First-principles data

Within PET-OMat-S+D3(BJ) (machine-learned potential), PbBi6Se10 (R-3m) (remark: without LO-TO splitting) is found to have a maximum zone-center phonon frequency (no LO-TO splitting) of 179 1/cm.
ScIn2AlN4 (C2/m) was studied in MACE-MPA-0 (machine-learned potential) (remark: without LO-TO splitting), where its maximum zone-center phonon frequency (no LO-TO splitting) equals 565 1/cm.
TiV3Co4Si4 (Pm) was studied in PET-OMat-S (machine-learned potential) (remark: without LO-TO splitting), where its maximum zone-center phonon frequency (no LO-TO splitting) equals 453 1/cm.
Cs2FBr (Fm-3m) was studied in r²SCAN (remark: doubtful; without LO-TO splitting), where its maximum zone-center phonon frequency (no LO-TO splitting) equals 108 1/cm.
Cu4InBi (P-6m2) was studied in PET-OMat-S (machine-learned potential) (remark: without LO-TO splitting), where its maximum zone-center phonon frequency (no LO-TO splitting) equals 168 1/cm.
CuAu-I ordered InGaAs2 (P-4m2) was studied in r²SCAN (remark: without LO-TO splitting), where its maximum zone-center phonon frequency (no LO-TO splitting) equals 243 1/cm.
Within revPBE, Zn2SeTe (P3m1) (remark: without LO-TO splitting) is found to have a maximum zone-center phonon frequency (no LO-TO splitting) of 192 1/cm.
Within MACE-MPA-0 (machine-learned potential), barium hexafluorogermanate (R-3m) (+2.4% biaxial strain parallel to (0001), zero out-of-plane strain) (remark: without LO-TO splitting) is found to have a maximum zone-center phonon frequency (no LO-TO splitting) of 569 1/cm.